First-principles data

r2SCAN meta-GGA gives Li₃FeN₂ (Pmma, orthorhombic) a largest atomic moment of 3.21 μB, a magnetisation of 0.00 T and a lead of parallel spins over the best other order of -671 meV per magnetic atom. r2SCAN+rVV10 gives GaTiAsO6 (P21/c) a volume of 9.7 Å³ per atom. r2SCAN meta-GGA gives Sr₅GeAs₂ (Pna2₁, orthorhombic) (nonmagnetic calculation) a volume of 33.1 Å³ per atom. r2SCAN meta-GGA gives Sr3Fe2O5F2 (I4/mmm) a net magnetic moment of 0.00 μB per atom. r2SCAN+U+rVV10 predicts that KVSi2O6 (Pnma) has a net magnetic moment of 0.00 μB per atom. r2SCAN+rVV10 predicts that the (101) surface of Na3V2Mn2H12 (P-4) (remark: perhaps lowered by a distortion) has a surface energy of 0.84 J/m². r2SCAN+rVV10 predicts that PtIn₂Te₅ (P3̄m1, trigonal) has a density of 7.80 g/cm³, an energy above competing phases of 40 meV/atom, a cohesive energy of 3.37 eV/atom and a states at Fermi level of 0.22 per eV per atom. r2SCAN+U predicts that CrV₃O₆ (Ia3̄, cubic) (remark: the magnetic order is undecided) has a largest atomic moment of 2.46 μB, a magnetisation of 0.00 T and a lead of parallel spins over the best other order of -6 meV per magnetic atom. r2SCAN meta-GGA predicts that Y₇B (P2₁, monoclinic) has a formation energy of -0.01 eV per atom. r2SCAN meta-GGA predicts that Zr₂MnB₆ (Pbam, orthorhombic) has a bulk modulus of 209 GPa. r2SCAN meta-GGA gives the (11-22) surface of BaAgAs (P-6m2) a surface energy of 0.65 J/m². r2SCAN+rVV10 predicts that Au₂IrWSe₆ (C2/m, monoclinic) has a density of 8.86 g/cm³, an energy above competing phases of 134 meV/atom, a cohesive energy of 4.21 eV/atom and a states at Fermi level of 0.36 per eV per atom.